First-principles data

Compound & Symmetry & Case & Functional & DOS within ~0.4 eV of E$_F$ [states/eV per atom] \\
\hline
D024 TiPt3 & P63/mmc & - & DFT (LDA) & 0.568 \\
Pt$_2$B & P6$_3$/mmc, No. 194 & Br replacing B, 1/8 substitution & DFT-PBEsol & 0.452 \\
Sc5S7 & C2/m & O substituting for S (site 4 of 4), 1 in 21 & hybrid DFT (HSE06) & 0.151 \\
orthorhombic CoSe$_2$ & Pnnm, No. 58 & Ni replacing Co, 1/8 substitution & optPBE-vdW & 0.718 \\
Ba$_2$Cu$_4$GeSb$_3$ & P$\bar{4}$m2, No. 115 & neutral vacancy on the Cu sublattice (site 1 of 3), 30-atom supercell & r²SCAN+SOC & 0.381 \\
AgZnGa & I4mm & Cd substituting for Zn, 1 in 9 & hybrid DFT (HSE06) & 0.215 \\
Ca$_2$Ir$_4$ZnGa$_3$ & P$\bar{4}$m2, No. 115 & neutral Ir-on-Zn antisite defect, 40-atom supercell & DFT (r2SCAN) & 0.445 \\
Y$_2$BiO$_2$ & I4/mmm, No. 139 & Zr replacing Y, 1/10 substitution & hybrid DFT (HSE06) & 0.109 \\